First-principles data

AmPd2 (Fd-3m) by DFT (r2SCAN) -> DOS(E_F) 0.72 per eV per atom
Sn4AgPd3Ca2 (P-4m2) by DFT (r2SCAN) -> DOS(E_F) 0.42 per eV per atom
CoCr3Ta2 (R-3m) by DFT (r2SCAN) -> DOS(E_F) 0.73 per eV per atom
Sn3Co2La7 (Cmmm) by DFT (r2SCAN) -> DOS(E_F) 0.44 per eV per atom
IrSnO4 (Cmmm) by DFT (r2SCAN) -> DOS(E_F) 0.14 per eV per atom
Li3Si9B36C (R3m) by DFT (r2SCAN) -> DOS(E_F) 0.27 per eV per atom
Al2Pd5Np (I4/mmm) by DFT (r2SCAN) -> DOS(E_F) 0.30 per eV per atom
NiIr5 (Cmmm) by DFT (r2SCAN) -> DOS(E_F) 1.00 per eV per atom
Ga2AuMg2 (C2/m) by DFT (r2SCAN) -> DOS(E_F) 0.29 per eV per atom
RuAg3I2Cl6 (C2/m) by r2SCAN+rVV10 -> DOS(E_F) 0.40 per eV per atom
Ni4Ca2Ge3Si (P-4m2) by DFT (r2SCAN) -> DOS(E_F) 0.50 per eV per atom
Pt2Pd4Mg2P (I4/mmm) by DFT (r2SCAN) -> DOS(E_F) 0.40 per eV per atom